Computed values

formula	symmetry	method	remark	result
Li₃Sb (100)/MgCN₂ (011̄2) interface	-	r2SCAN+rVV10 with HSE06 band edges	-	valence offset (film less substrate) 3.36 eV; conduction offset (film less substrate) -0.640 eV
film of Ta₃B₂ (100) on Zn₂SnO₄ (001) [spinel (100)]	-	r2SCAN+rVV10	this method failed a lab check: work of separation	work of separation 4.15 J/m²
PrH₂ (111)/GaSb (110)	-	r2SCAN+rVV10 with HSE06 band edges	this method failed a lab check: a barrier's change between two metals on one substrate; 4f levels left out	electron barrier 0.411 eV; hole barrier 0.203 eV
HfS3 on HfSeS	-	r2SCAN+rVV10 with HSE06 band edges	-	electron barrier from the lower sheet into the upper 0.0872 eV
film of ScNi₂ (100) on AlN (101̄0)	-	r2SCAN+rVV10	-	shortest distance across 2.07 Å; interface dipole -0.557 eV
Fm-3m Pt(111) on Pnma PbBr2(001)	-	r2SCAN+rVV10	-	shortest distance across 2.57 Å; interface dipole 0.983 eV
film of PdCoO₂ (0001) on Ru₂Si (010), fit 2	-	r2SCAN+rVV10	-	work of separation 4.94 J/m²; shortest distance across 2.30 Å; contact potential -0.460 eV
film of TiAl (110) on MgSb₂O₆ (100)	-	r2SCAN+rVV10	-	shortest distance across 1.82 Å; interface dipole -2.03 eV
Fm-3m LiCl(100) on I-42d CuAlS2(110)	-	r2SCAN+rVV10 with HSE06 band edges	-	valence offset (film less substrate) -3.00 eV; conduction offset (film less substrate) 1.76 eV
Pnma SrHfO3(010) on Cmcm Sr3Sn2O7(100)	-	r2SCAN+rVV10 with HSE06 band edges	-	valence offset (film less substrate) 0.0406 eV; conduction offset (film less substrate) 1.65 eV
MgTa₄N₃	R3̄m	r2SCAN meta-GGA	-	net moment 0.00 μB/atom
Ca₂SnS₄	Pnma	r2SCAN meta-GGA	-	net moment 0.00 μB/atom